Computed values

DFT-r2SCAN run on Cu2RuO4 (space group P2/m) finished: spin polarization ratio at the Fermi energy (absolute value) = 11 %